Calculated properties

PBEsol run on GaCuI4 (space group I-4) finished: theoretical E_g = 1.7 eV
HSE06 run on BaCo2Sn2 (space group I4/mmm) (remark: doubtful: the cell isn't fully relaxed) finished: theoretical E_g = 0.0 eV